Q: What does HSE give for Zn on the Si site (Zn_Si) in zinc-blende SiC (3C polytype, charge -1, spin 1/2, about C3v symmetry, nucleus: C with 3 Si at 1.82 to 1.84 Å and 1 Zn at 2.01 Å, 3.36 Å from the atom with the most spin, mean of 3 alike)?
A: The A_iso(¹³C) is 5.23 MHz, the dipolar part of the ¹³C hyperfine interaction, (A∥ − A_iso)/2 is 5.03 MHz, the net unpaired spin inside the atomic Voronoi polyhedron is 0.046 electrons, the local s-channel spin population (PAW-sphere projection) is 0.002 electrons and the p-projected spin magnetization within the atom's PAW sphere is 0.026 electrons.

Q: What does HSE give for substitutional Cr (Cr_C) in diamond (C) (charge -1, spin 1/2, about D2d symmetry, nucleus: C with 4 C at 1.54 to 1.56 Å, 2.96 Å from the atom with the most spin, mean of 4 alike)?
A: The A_iso(¹³C) is 0.00 MHz, the dipolar part of the ¹³C hyperfine interaction, (A∥ − A_iso)/2 is 0.87 MHz, the net unpaired spin inside the atomic Voronoi polyhedron is 0.001 electrons and the p-projected spin magnetization within the atom's PAW sphere is -0.001 electrons.